Calculated properties

monolayer WSe2/V(100) | r2SCAN+rVV10 with HSE06 band edges (remark: the sheet didn't stay whole; this method failed a lab check: a barrier's change between two contacts, against spectra) | electron Schottky barrier: 0.754 eV | hole Schottky barrier: 0.995 eV